Simulation summary

* Ba2ZrTiO6 (space group Pmm2): DFT (LDA) volume 13.5 Å³ per atom